First-principles data

With DFT (PBEsol), we obtain for W2V2CN3 (Pmm2) a lowest zone-center optical phonon frequency (negative if imaginary) of 123.0 cm⁻¹, a λ of 0.423 and a mean free path le of conduction electrons at 300 K of 7.507 nm.
With DFT (r2SCAN), we obtain for Rb2PtTe2 (Immm) a lowest zone-center optical phonon frequency (negative if imaginary) of 43.23 cm⁻¹, an average electronic part of the relative permittivity of 6.095 and a static refractive index n(0) averaged over directions of 2.469.
Calculations on SnGe2Si5 (Pmm2) (-1.2% biaxial strain in the (100) plane) with DFT (LDA) yield a lowest zone-center optical phonon frequency (negative if imaginary) of 65.62 cm⁻¹.
Calculations on Co4PdLa (Cmmm) with DFT (PBEsol) yield a lowest zone-center optical phonon frequency (negative if imaginary) of 59.93 cm⁻¹.
With DFT (r2SCAN), we obtain for GaNiPdTi (F-43m) a lowest zone-center optical phonon frequency (negative if imaginary) of 87.46 cm⁻¹.
With rVV10, we obtain for Sc2GeSb2Te7 (P-3m1) a lowest zone-center optical phonon frequency (negative if imaginary) of 14.68 cm⁻¹.
Calculations on ordered Sn0.5Ge0.5N (P63/mmc) with PET-OMat-S (machine-learned potential) yield a lowest zone-center optical phonon frequency (negative if imaginary) of 33.56 cm⁻¹.
With DFT (LDA), we obtain for ZrTeS4 (P2/m) a lowest zone-center optical phonon frequency (negative if imaginary) of 54.92 cm⁻¹.
With PET-OMAD-S (machine-learned potential), we obtain for Ga4Al2BAs7 (R3m) a lowest zone-center optical phonon frequency (negative if imaginary) of 34.40 cm⁻¹, a direction-averaged lattice contribution to the thermal conductivity at 300 K of 13.70 W/mK, a lattice contribution to the thermal conductivity normal to the c axis at 300 K of 14.91 W/mK, a κL along the c axis at 300 K of 11.28 W/mK and a lattice thermal conductivity (κxx + κyy + κzz)/3 at 300 K with one isotope per element of 13.84 W/mK.
With DFT (PBEsol), we obtain for ordered Ba0.5Sr0.5CuAs (P-3m1) a lowest zone-center optical phonon frequency (negative if imaginary) of 78.01 cm⁻¹.
Calculations on CS2 (Cmce) (at 3 GPa) with r2SCAN+D3(BJ) yield a lowest zone-center optical phonon frequency (negative if imaginary) of 67.44 cm⁻¹.
With DFT (PBEsol), we obtain for SrCuO6I (P312) (+1.5% uniaxial strain along [1-100]) a lowest zone-center optical phonon frequency (negative if imaginary) of 118.0 cm⁻¹.
Calculations on ThNa2Rb2O4 (C2/m) with SevenNet-l3i5 (machine-learned potential) yield a lowest zone-center optical phonon frequency (negative if imaginary) of 60.71 cm⁻¹.
With PET-OMat-S+D3(BJ) (machine-learned potential), we obtain for NS (P21/c) (at 6 GPa) (remark: doubtful: a label or description may not fit the structure that was computed) a lowest zone-center optical phonon frequency (negative if imaginary) of 139.1 cm⁻¹.
Calculations on Cu2InScSe3S (P1) (on the lattice of Cu2InAlSe3S) with DFT (PBEsol) yield a lowest zone-center optical phonon frequency (negative if imaginary) of 37.23 cm⁻¹.
With DFT (PBEsol), we obtain for Ag4CuCd (C2/m) a lowest zone-center optical phonon frequency (negative if imaginary) of 64.82 cm⁻¹.
With DFT (PBEsol), we obtain for LaLu4AgS8 (R3m) a lowest zone-center optical phonon frequency (negative if imaginary) of 38.46 cm⁻¹, an average electronic part of the relative permittivity of 6.434 and a static refractive index n(0) averaged over directions of 2.536.
With DFT (PBEsol), we obtain for In2Ti6O (P4/mmm) a lowest zone-center optical phonon frequency (negative if imaginary) of 115.5 cm⁻¹, a phonon-induced electrical resistivity parallel to the basal plane at 300 K of 95.96 μΩ cm, a phonon-limited resistivity along the c axis at 300 K of 109.0 μΩ cm, a λ of 0.575 and a mean free path le of conduction electrons at 300 K of 1.787 nm.
Calculations on In2AgPSe2 (I-4m2) ((001)-plane biaxial strain: +0.5%) with optPBE-vdW yield a lowest zone-center optical phonon frequency (negative if imaginary) of 26.20 cm⁻¹.
Calculations on Cu4AuHf (F-43m) with hybrid DFT (HSE06) yield a lowest zone-center optical phonon frequency (negative if imaginary) of 97.90 cm⁻¹.
With DFT (r2SCAN), we obtain for MgLiCuSnS4 (I-4) (+2% biaxial strain in the (001) plane) a lowest zone-center optical phonon frequency (negative if imaginary) of 84.41 cm⁻¹.
With SevenNet-0 (machine-learned potential), we obtain for SbSO (I4/mmm) a lowest zone-center optical phonon frequency (negative if imaginary) of 11.78 cm⁻¹.
With MACE-MPA-0 (machine-learned potential), we obtain for In4TaHf (P4/mmm) ((001)-plane biaxial strain: -1%) a lowest zone-center optical phonon frequency (negative if imaginary) of 56.77 cm⁻¹.
With PET-OMat-S (machine-learned potential), we obtain for FeMn5 (P-62m) (+2.25% shear, axes [11-20] and [1-100]) a lowest zone-center optical phonon frequency (negative if imaginary) of 154.6 cm⁻¹.
Calculations on NbTlBa2O6 (I4/m) with hybrid DFT (HSE06) yield a lowest zone-center optical phonon frequency (negative if imaginary) of 18.40 cm⁻¹.
With PET-OMat-S (machine-learned potential), we obtain for RuCa4N4 (P-1) a lowest zone-center optical phonon frequency (negative if imaginary) of 111.6 cm⁻¹.
Calculations on In2CuAg3 (Pm) with PET-OMat-S (machine-learned potential) yield a lowest zone-center optical phonon frequency (negative if imaginary) of 45.02 cm⁻¹.
With DFT (r2SCAN), we obtain for La3NOS2 (C2/m) (+1.5% shear, axes [100] and [010]) a lowest zone-center optical phonon frequency (negative if imaginary) of 62.58 cm⁻¹, an average electronic part of the relative permittivity of 5.587 and a static refractive index n(0) averaged over directions of 2.364.
With DFT (r2SCAN), we obtain for In3Al4P4Sb3 (R3m) a lowest zone-center optical phonon frequency (negative if imaginary) of 25.07 cm⁻¹.
Calculations on alpha-Ti (P63/mmc) (+4.5% shear, axes [11-20] and [1-100]) with DFT (r2SCAN) yield a lowest zone-center optical phonon frequency (negative if imaginary) of 142.8 cm⁻¹.
With DFT (PBEsol), we obtain for Al4V2Sc (I4/mmm) a lowest zone-center optical phonon frequency (negative if imaginary) of 161.7 cm⁻¹, a phonon-induced electrical resistivity parallel to the basal plane at 300 K of 23.53 μΩ cm, a phonon-limited resistivity along the c axis at 300 K of 22.64 μΩ cm, a λ of 0.240 and a mean free path le of conduction electrons at 300 K of 7.863 nm.
Calculations on CoLaSi2 (Cmcm) with SevenNet-0 (machine-learned potential) yield a lowest zone-center optical phonon frequency (negative if imaginary) of 74.92 cm⁻¹.